monoclinic zirconium dioxide, vacancy–chlorine complex (V_O–Cl_O), charge 0, spin 1/2, on the O site with 3 Zr at a mean 2.09 Å and the O site with 3 Zr at a mean 2.09 Å, about C1 symmetry
functional: r²SCAN on HSE06 geometries
sum of Cl atomic spin populations: 0.03 electrons
sum of O atomic spin populations: 0.26 electrons
sum of Zr atomic spin populations: 0.71 electrons